Simulation summary

initially bare monoclinic HfO2(-111), after adsorbing 3.1 HBr per nm², removal of one surface atom as H2O(g), 1.31 nm² cell by HSE06//r2SCAN+rVV10 (remark: not checked against measurements; a rebuilt layer, which a real surface needn't reach; an upper bound) => removal energy (at the easiest site found, with any ligands taken from the surface) 1.11 eV
Si0.5Ge0.5(100)-(2×1), with one H on each dimer atom, after replacing 4.9 H per nm² by I, removal of one surface atom as SiI4(g), 1.23 nm² cell by rev-vdW-DF2//r2SCAN+rVV10 (remark: not checked against measurements; an upper bound; one random arrangement of the alloy) => removal energy (at the easiest site found, with any ligands taken from the surface) 4.21 eV
restructured surface of fluorine-containing amorphous Al₂O₃ following uptake of 7.2 HF per nm², removal of one surface atom as H2O(g), cell area 1.11 nm² by HSE06//r2SCAN+rVV10 (remark: not checked against measurements; a rebuilt layer, which a real surface needn't reach; an upper bound; one patch of a glass that a learned potential made) => removal energy (at the easiest site found, with any ligands taken from the surface) 1.00 eV
clean p(2×2)-reconstructed Ge(100) surface with asymmetric (buckled) dimers after uptake of 1.6 F atoms/nm², removal of one surface atom as GeF2(g), cell area 1.28 nm² by rev-vdW-DF2//r2SCAN+rVV10 (remark: not checked against measurements; an upper bound) => removal energy (at the easiest site found, with any ligands taken from the surface) 2.33 eV
H-covered Si(111) at 2.6 H atoms/nm², starting from the clean (2×2) reconstruction with adatoms and rest atoms, removal of one surface atom as SiH(g), cell area 1.53 nm² by rev-vdW-DF2//r2SCAN+rVV10 (remark: not checked against measurements; a rebuilt layer, which a real surface needn't reach; an upper bound) => removal energy (at the easiest site found, with any ligands taken from the surface) 5.05 eV
I/Cu(110) with 2.8 I atoms nm⁻² adsorbed on the originally clean surface, removal of one surface atom as CuI(g), cell area 0.72 nm² by r2SCAN+rVV10 (remark: not checked against measurements; an upper bound) => removal energy (at the easiest site found, with any ligands taken from the surface) 4.67 eV
Cl/Al(100) with 12.6 Cl atoms nm⁻² adsorbed on the originally clean surface, removal of one surface atom as AlCl(g), cell area 1.27 nm² by rev-vdW-DF2//r2SCAN+rVV10 (remark: not checked against measurements; a rebuilt layer, which a real surface needn't reach; an upper bound) => removal energy (at the easiest site found, with any ligands taken from the surface) 1.60 eV
otherwise bare amorphous InGaZnO₄ slab carrying 1.7 adsorbed HCl per nm², removal of one surface atom as ZnCl2(g), cell area 1.16 nm² by r2SCAN+rVV10 (remark: not checked against measurements; a rebuilt layer, which a real surface needn't reach; an upper bound; one patch of a glass that a learned potential made) => removal energy (at the easiest site found, with any ligands taken from the surface) 3.57 eV
initially clean AlN(101̄0) after adsorption of 13.0 H atoms per nm², removal of one surface atom as NH3(g), cell area 0.93 nm² by RPBE//r2SCAN+rVV10 (remark: not checked against measurements; an upper bound) => removal energy (at the easiest site found, with any ligands taken from the surface) 4.80 eV